Calculated properties

We ran r²SCAN on the random-alloy phase of Cu2Zn0.25Mn0.75SiS4 in No. 31 and found that its site-averaged size of the atomic-sphere spin moment on manganese is 4.16 μ_B.

When a Se-on-Cd antisite in tetragonal ordered Cd0.5Zn0.5Se in No. 122 is calculated with r²SCAN+rVV10 with HSE06 band edges, the FWHM at 300 K of the luminescence from electron capture by a centre of charge +1 is 0.39 eV.

When interstitial Sb in InAlSb2 in P-4m2 is calculated with r²SCAN+rVV10 with HSE06 band edges (remark: further charges may be stable), the 0–0 transition energy for hole capture starting from charge state -1 is 0.66 eV, the lattice reorganization energy λ (h⁺ capture, initial q = -1) is 0.14 eV, the mean energy of the phonons coupled to hole capture by a centre of charge -1 is 21 meV, the lower bound on the Huang–Rhys factor S for hole capture in charge state -1 is 6.6, the crossing-point barrier for nonradiative multiphonon hole capture by the center in charge state -1 is 0.49 eV and the PL peak position for radiative hole capture by the -1 charge state is 0.52 eV.

We ran r²SCAN on rock salt CdO and found that its theoretical Eg is 0.10 eV. In experiments on it, the optical gap is 2.1 eV (mostly optical values, may exceed electronic gap).

We ran r²SCAN+U on the random-alloy phase of Y2MoTiO7 in No. 88 and found that its average Mo–O bond length is 2.03 angstrom and its average Ti–O bond length is 1.97 angstrom.

We ran HSE06 on a Si-on-N substitution in c-BN and found that its FWHM at 300 K of the luminescence from electron capture by a centre of charge 0 is 0.72 eV.

We ran r²SCAN+U on tetragonal TiGeVO6(210) in No. 102 (top layer 3 O, then TiGeV, from the bulk band edges) and found that its ionization energy is 7.04 eV.

We ran HSE06 on interstitial N in HfO2 in Pca21 (remark: further charges may be stable) and found that its charge-state transition level (+3/+1) referenced to the VBM is 1.41 eV, its charge-state transition level (+3/+1) under the CBM is 4.68 eV, its charge-state transition level (+1/0) referenced to the VBM is 2.20 eV, its charge-state transition level (+1/0) under the CBM is 3.89 eV, its charge-state transition level (0/-1) referenced to the VBM is 2.86 eV and its charge-state transition level (0/-1) under the CBM is 3.23 eV.

We ran DD-RSH-CAM on a missing O atom in stibiocolumbite (NbSbO4) (Wyckoff position 4a (0.08, 0.7, 0.44)) (remark: further charges may be stable) and found that its charge-state transition level (+2/+1) referenced to the VBM is 3.30 eV, its charge-state transition level (+2/+1) under the CBM is 1.00 eV, its charge-state transition level (+1/0) referenced to the VBM is 3.33 eV and its charge-state transition level (+1/0) under the CBM is 0.96 eV.

When orthorhombic CaPdAs in No. 62 is calculated with r²SCAN, the V/N is 21.5 A^3/atom.

When Ca vacancy in Ca(SCN)2 in C2/c is calculated with r²SCAN with HSE06 band edges, the unpaired-electron count n_unp at a net charge of 0 is 0.00, the unpaired-electron count n_unp at a net charge of -1 is 1 and the unpaired-electron count n_unp at a net charge of -2 is 0.00.

When tetragonal CuBe2GaSe4(101) in No. 121 (top layer half a plane of Cu, then Se, from the bulk band edges) is calculated with r²SCAN, the ionization energy is 5.31 eV.

We ran r²SCAN with HSE06 band edges on Cl on O's site in P4ON6 in Pnnm (in equilibrium with the phases into which the crystal would decompose) and found that its midgap formation energy is 2.94 eV.

When the random-alloy phase of Pb0.233In0.767Te in No. 225 is calculated with r²SCAN+rVV10, the ΔHf is -0.39 eV/atom.

When Er on Ba's site in Ba2ZnF6 in I4/mmm (in the growth that favours it most) is calculated with r²SCAN with HSE06 band edges, the defect formation energy of the +1 charge state for EF at the valence band edge is -3.98 eV and the defect formation energy of the -1 charge state for EF at the valence band edge is 6.77 eV.

We ran r²SCAN on the (111) facet of monoclinic K2(H6TeO6)(SeO4) in No. 15 (top layer KH2, then K, from the bulk band edges) and found that its E_vac − E_CBM is 2.21 eV.